Within rev-vdW-DF2//r2SCAN+rVV10, the reaction [C6H6N]* + MoO2Cl2 → Cl* + [C6H6N]MoO2Cl at a full inhibitor layer of aniline (bound by aniline + OH* → C6H6N* + H2O; 4.3 per nm²), less one molecule per cell, on amorphous InGaZnO4 with 6.9×10¹⁴ OH/cm² (simulation cell cross-section 1.16 nm²) (remark: not checked against measurements; an unconfirmed saddle; one patch of a glass that a learned potential made; the slab has a lower form) is found to have an ETS − E(separated reactants) of 0.03 eV and a barrier height measured from the adsorbed state of 0.85 eV.

Within r²SCAN, Ga on Si's site next to Ge on Si's site in α-quartz SiO2 (space group P3221) (charge -1, atom: Ga with 4 O at 1.81 to 1.83 Å, part of the defect) is found to have a QTAIM atomic charge of Ga in the ground state of 1.99 e.